Calculated properties

## second transition state for Ga–N bond cleavage by aqueous F⁻ in the GaN cluster model Ga(OH)F(H2O)-NHGa(OH)2(H2O), 3 further explicit waters, etchant at 1 mol/L, a path on which the metal first binds the new group; at this point: Ga-N breaks
B3LYP-D4/C-PCM results
Ga–N distance to the leaving group: 2.946 Å
magnitude of the imaginary vibrational frequency: 151 1/cm

## TS2 for Ga–N bond cleavage in GaF2(H2O)-NHGa(OH)2(H2O) (GaN cluster model) by aqueous HF2⁻, 3 further explicit waters, etchant at 1 mol/L, a path on which the metal first binds the new group; at this point: Ga-F forms
B3LYP-D4/C-PCM results
Ga–N distance to the leaving group: 1.927 Å
magnitude of the imaginary vibrational frequency: 98 1/cm
Ga···F distance for the bond being formed: 2.919 Å
bond angle between the attacking and departing groups: 65 deg